Calculated properties

1. second transition state in the aqueous cleavage of the Si-C bond of Si(OH)F2-CH3 (a cluster model of a low-k organosilicate) by F⁻, 3 further explicit waters, etchant at 1 mol/L, associative path; at this point: Si-O forms, Si-C breaks and H transfer: B3LYP-D4/C-PCM Si-C distance (bond to the leaving group) 2.202 Å, magnitude of the imaginary frequency 1489 cm-1, Si-O distance (forming bond) 1.861 Å, angle between the forming bond and the bond to the leaving group 78 degrees
2. SiH₃CH₃ + HCl → SiH₃Cl + CH₄ (gas-phase protonolysis): ωB97X-D3(BJ) Si-C distance (reacting bond in the first reactant) 1.87 Å, Si-C Mayer bond order (reacting bond in the first reactant) 1.10, Hirshfeld charge on the Si in the first reactant 0.31 e, H-Cl distance (reacting bond in the second reactant) 1.28 Å, H-Cl Mayer bond order (reacting bond in the second reactant) 0.99
3. the first transition state in the aqueous cleavage of the Si-C bond of SiF3-CH3 (a cluster model of a low-k organosilicate) by HF2⁻, 3 further explicit waters, etchant at 1 mol/L, associative path; at this point: Si-F forms: B3LYP-D4/C-PCM Si-C distance (bond to the leaving group) 1.834 Å, magnitude of the imaginary frequency 104 cm-1, Si-F distance (forming bond) 2.307 Å, angle between the forming bond and the bond to the leaving group 82 degrees
4. the second transition state in the aqueous cleavage of the Si-C bond of Si(CH2SiH3)2F-CH2SiH3 (a cluster model of SiC or SiCO) by HF, 3 further explicit waters, etchant at 1 mol/L, associative path; at this point: Si-C breaks and 2 H transfers: B3LYP-D4/C-PCM Si-C distance (bond to the leaving group) 2.419 Å, magnitude of the imaginary frequency 859 cm-1
5. gaseous SiMeI3⁺, doublet, rearranged, cation of: triiodo(methyl)silane: ωB97X-D3(BJ) Si-C distance 1.835 Å, shortest Si-I distance 2.349 Å
6. first transition state in the aqueous cleavage of the Si-C bond of Si(OH)3-CH2SiH3 (a cluster model of SiC or SiCO) by water (helped by NH3), 3 further explicit waters, etchant at 1 mol/L, associative path; at this point: Si-O forms and H transfer: B3LYP-D4/C-PCM Si-C distance (bond to the leaving group) 1.872 Å, magnitude of the imaginary frequency 577 cm-1, Si-O distance (forming bond) 2.024 Å, angle between the forming bond and the bond to the leaving group 86 degrees
7. intermediate in the aqueous cleavage of the Si-C bond of Si(OH)3-C2H5 (a cluster model of a low-k film, as made or after a plasma) by water, 3 further explicit waters, in pure water, dissociative path; at this point: with the bond broken and nothing in its place: B3LYP-D4/C-PCM Si-C distance (bond to the leaving group) 3.147 Å
8. gaseous Si(vinyl)⁺, singlet, cation of: vinylsilicon: ωB97X-D3(BJ) Si-C distance (center to ligand) 1.785 Å
9. intermediate in the aqueous cleavage of the Si-C bond of Si(CH2SiH3)2F-CH2SiH3 (a cluster model of SiC or SiCO) by HF, 3 further explicit waters, etchant at 1 mol/L, associative path; at this point: adduct: B3LYP-D4/C-PCM Si-C distance (bond to the leaving group) 1.887 Å
10. gaseous Si(CH2tBu)F3, name: trifluoro(neopentyl)silane: ωB97X-D3(BJ) Si-C distance (center to ligand) 1.839 Å, Si-F distance (center to ligand) 1.587 Å, smallest C-Si-F angle 110 degrees, largest C-Si-F angle 114 degrees, smallest F-Si-F angle 106 degrees, largest F-Si-F angle 107 degrees
11. intermediate in the aqueous cleavage of the Si-C bond of Si(OH)3-CH2SiH3 (a cluster model of SiC or SiCO) by acid hydrolysis with H3O⁺, no further explicit waters, etchant at 1 mol/L, direct path with no adduct; at this point: with the bond whole: B3LYP-D4/C-PCM Si-C distance (bond to the leaving group) 2.049 Å
12. first-order saddle point on the gas-phase ligand-exchange pathway from SiCl(CH₃)₃ + Si₂H₆ to SiHCl(CH₃)₂ + CH₃SiH₂SiH₃, on the S = 0 spin surface: ωB97X-D3(BJ) Si-C distance (breaking bond) 2.12 Å, Si-C Mayer bond order (breaking bond) 0.59, Si-H distance (breaking bond) 1.73 Å, Si-H Mayer bond order (breaking bond) 0.35, Si-H distance (forming bond) 1.65 Å, Si-H Mayer bond order (forming bond) 0.49
13. gas-phase reaction Ru(chd)(CO)2 + Si(CH3)(OSiH3)3 → Ru(Si(OSiH3)3)(CH3)(chd)(CO)2, second reactant: a molecular model of a methyl; surface modeled: a low-k organosilicate; chd: 1,3-cyclohexadiene: ωB97X-D3(BJ) Si-C distance (broken bond, in the product) 2.71 Å, Si-C Mayer bond order (broken bond, in the product) 0.14, Ru-Si distance (new bond in the product) 2.35 Å, Ru-Si Mayer bond order (new bond in the product) 0.81, Ru-C distance (new bond in the product) 2.21 Å, Ru-C Mayer bond order (new bond in the product) 0.81
14. gaseous SiMe3(OPh)⁺, doublet, cation of: trimethyl(phenoxy)silane: ωB97X-D3(BJ) Si-C distance (center to ligand) 1.851 Å, Si-O distance 1.779 Å, smallest C-Si-C angle 114 degrees, largest C-Si-C angle 115 degrees, smallest C-Si-O angle 101 degrees, largest C-Si-O angle 106 degrees
15. the first transition state in the aqueous cleavage of the Si-C bond of Si(OH)3-C≡CH (a cluster model of a low-k film, as made or after a plasma) by acid hydrolysis with H3O⁺, 3 further explicit waters, etchant at 1 mol/L, associative path; at this point: Si-O forms: B3LYP-D4/C-PCM Si-C distance (bond to the leaving group) 1.827 Å, magnitude of the imaginary frequency 111 cm-1, Si-O distance (forming bond) 2.270 Å, angle between the forming bond and the bond to the leaving group 80 degrees
16. second transition state in the aqueous cleavage of the Si-C bond of Si(OSiH3)(OH)2-CH3 (a cluster model of a low-k organosilicate) by F⁻, 3 further explicit waters, etchant at 1 mol/L, associative path; at this point: Si-C breaks and H transfer: B3LYP-D4/C-PCM Si-C distance (bond to the leaving group) 2.526 Å, magnitude of the imaginary frequency 1152 cm-1